DFT results

HSE06 hybrid DFT run on GeNCl (P4/nmm, No. 129) finished: calculated VBM–CBM gap = 0.69 eV
r2SCAN+rVV10 run on stannite-type Cu2ZnSiTe4 finished: ΔHf = -0.21 eV atom⁻¹
r2SCAN meta-GGA run on MoFeP2 (P63/mmc) finished: calculated VBM–CBM gap = 0.00 eV
PBE-D3 run on SiO2 in the Theta-1 (TON) structure with 3 CF2 groups at bridging sites finished: refraction index = 1.484, zero-frequency dielectric constant = 3.79, mass density = 2.10 g/cm^3
the study of a defect (r2SCAN, against HSE06's band edges, with one trapped carrier's self-interaction removed) run on TmVO4 (I41/a), Si on V's site finished: acceptor PL peak energy = 1.95 eV
the learned potential PET-MAD, at its own relaxed structure and not DFT's run on BaCuGe (Pnma) finished: volume after relaxation with a machine learning potential = 26.05 Å3/atom, MLFF-predicted E_form after MLFF relaxation = -0.485 eV atom⁻¹, ΔE_MLIP vs. competing phases (all phases MLIP-relaxed) = 10 meV/atom
r2SCAN meta-GGA run on Nb2MoGaN (Cmcm, No. 63) finished: mass density = 8.57 g/cm^3, decomposition energy ΔEd (compound minus competing phases) = 134 meV/atom, cohesion energy = 5.83 eV atom⁻¹, N(EF) = 0.51 per eV per atom
r2SCAN meta-GGA run on Gd2PtAl6Ge4 (R-3m, No. 166) finished: ΔHf = -0.64 eV atom⁻¹